| Compound | Space group | System | Functional | Remark | Ionization potential [eV] | expt. |
|---|---|---|---|---|---|---|
| SnGeSSe | R3m | (11-20) surface, 8.0 Å film | PBEsol | - | 4.71 | - |
| Cd2HgSeTe2 | P3m1 | (11-20) surface, 4.5 Å film | HSE06 | - | 5.79 | - |
| GaS | R-3m | sheet, 2 layers | PBE+D4 | - | 5.92 | GaS (P63/mmc): ionisation energy 6.5 eV |
| (11-20) rhombohedral TlGaPAs surface | R3m, No. 160 | film thickness 4.1 Å | LDA | - | 5.30 | - |
| 9R-ZnS | R3m | (11-20) surface, 5.6 Å film | HSE06+D3(BJ) | - | 6.82 | ZnS (phase not stated): ionisation energy 7.6 eV |
| Zr3Cl4F2 | - | two-dimensional crystal | PBEsol | - | 4.05 | - |
| BaLa2HfO6 | - | (001)-oriented film, about 9 Å thick, orientation given in the ordered crystal's axes, with bismuth in place of the outermost lanthanum | PBEsol | - | 5.28 | - |
| (0 1 0) monoclinic ScIn2AlN4 surface | Cm, No. 8 | film thickness 8.5 Å | r²SCAN | - | 4.96 | - |
| Sc4SeS5 | - | neutral S vacancy (site 3 of 5) in a sheet, 30-atom cell | optB88-vdW | doubtful | 5.36 | - |
| (1 1 0) cubic AlSb surface | - | film thickness 10.9 Å | LAK | - | 5.05 | ionisation energy 5.15 eV (single crystal, (110) face, photoelectric threshold) |
| triclinic Zr3Se2S4 | P-1, No. 2 | two-dimensional crystal, 1-layer slab | r²SCAN+D3(BJ) | - | 6.47 | - |
| Mg3H2Cl4 | - | (100)-oriented film, about 7 Å thick, orientation given in the ordered crystal's axes, with fluorine in place of the outermost chlorine | PBE | - | 6.69 | - |